{"compound": "Ti₄GaSe₈I", "space_group": "#160", "method": "r2SCAN+rVV10", "bulk modulus [GPa]": 19}
{"compound": "SnPbCa₂Si₂O₁₀", "space_group": "#2", "method": "DFT (r2SCAN)", "density [g/cm³]": 5.11, "energy above competing phases [meV/atom]": 13, "cohesive energy [eV/atom]": 5.54}